Calculated properties

According to rMS-RPBEl, a (11-20) slab of In<sub>3</sub>Al<sub>2</sub>N<sub>2</sub>P<sub>3</sub> (R3m, #160) (film 5.7 angstroms in thickness) has an ionization potential (IP) of 5.20 eV.
According to HSE06, the point defect V<sub>Cu</sub> (q = 0) (site 1 of 2) in TaRhCu<sub>2</sub> (I-4m2, #119) (36-atom supercell) has an electronic DOS in a window of about ±0.4 eV centered on the Fermi energy of 0.309 states/eV per atom.